With M06-SX, we obtain for hexagonal SiSn (P$\bar{6}$m2, hexagonal) (+2% equibiaxial strain in (0001), other strain components zero) a theoretical minimum direct energy gap of 0.438 eV. Calculations on tetragonal TiNbCN (P4/mmm, tetragonal) with DFT (LDA) yield a DOS within ~0.2 eV of E$_{F}$ of 0.367 states/eV per atom and an average electron speed at the Fermi level of 7.376 10⁵ m/s. Calculations on tetragonal Y$_{2}$PdRh (P4/mmm, tetragonal) with DFT-PBEsol yield a product of resistivity and electron mean free path in the ab plane of 10.99 10⁻¹⁶ Ω m², a bulk resistivity × MFP, c direction of 10.75 10⁻¹⁶ Ω m², a ν$_{H}$ of 0.356, a longitudinal wave speed c$_{L}$ in a polycrystal of 4.398 km/s, a transverse elastic wave velocity in the polycrystal of 2.078 km/s and a Debye temperature from elastic wave velocities of 256.2 K. With MACE-MPA-0 (machine-learned potential), we obtain for tetragonal Mn$_{2}$NiAl$_{3}$ (P4/mmm, tetragonal) an elastic modulus C$_{44}$ of 117.6 GPa, a ν$_{H}$ of 0.270, a longitudinal wave speed c$_{L}$ in a polycrystal of 6.667 km/s, a transverse elastic wave velocity in the polycrystal of 3.740 km/s and a Debye temperature from elastic wave velocities of 528.0 K.